First-principles data

orthorhombic BaCaPb (space group Pnma) was studied in r2SCAN meta-GGA, where its density equals 5.47 g/cm^3, its E_hull (compound itself excluded from the hull) equals -54 meV per atom and its crystal binding energy relative to isolated atoms equals 3.10 eV per atom.

triclinic AgNi2O4 (space group P-1) was studied in r2SCAN meta-GGA, where its density equals 6.01 g/cm^3, its E_hull (compound itself excluded from the hull) equals 13 meV per atom and its crystal binding energy relative to isolated atoms equals 4.20 eV per atom.

Within r2SCAN+rVV10, orthorhombic Ra2CdAs2 (space group Cmc2_1) is found to have a density of 6.85 g/cm^3, an E_hull (compound itself excluded from the hull) of -48 meV per atom and a crystal binding energy relative to isolated atoms of 3.19 eV per atom.

Within GGA-PBEsol, orthorhombic gallium tantalate (space group Cmmm) is found to have a density of 7.98 g/cm^3.

Within r2SCAN meta-GGA, tetragonal Li10Ag2O7 (space group I-4m2) is found to have a density of 3.70 g/cm^3, an E_hull (compound itself excluded from the hull) of 61 meV per atom, a crystal binding energy relative to isolated atoms of 3.76 eV per atom and a DOS(E_F) of 0.09 per eV per atom.

monoclinic K2(AsF6)F (space group C2/m) was studied in r2SCAN meta-GGA, where its density equals 3.01 g/cm^3, its E_hull (compound itself excluded from the hull) equals 50 meV per atom and its crystal binding energy relative to isolated atoms equals 3.72 eV per atom.

Within r2SCAN meta-GGA, cubic Ti2NiOs (space group Fm-3m) is found to have a density of 10.16 g/cm^3 and a DOS(E_F) of 0.98 per eV per atom.

Within r2SCAN meta-GGA, tetragonal BaRh2B2 (space group I4/mmm) is found to have a density of 6.93 g/cm^3, an E_hull (compound itself excluded from the hull) of -62 meV per atom, a crystal binding energy relative to isolated atoms of 5.64 eV per atom and a DOS(E_F) of 0.22 per eV per atom.